compound  symmetry  theory  calculated smallest direct gap [eV]
TlPS$_{3}$  Immm, No. 71  HISS  3.325